Task: estimate the GGA-PBEsol result for cerium-doped ZrO₂ in the polar Pca2_1 phase, Ce on 6.25% of cation sites ((001) film, -3% biaxial strain, Zr₃₀Ce₂O₆₄ SQS cell, homogeneous polarization switching with polar and spacer layers interchanged) (remark: the same calculation in r2SCAN+rVV10 missed its lab check; real films switch at far lower fields).
Answer: intrinsic coercive field from the path's steepest slope (forward) 8.9 MV/cm and intrinsic coercive field from the path's steepest slope (backward) 8.8 MV/cm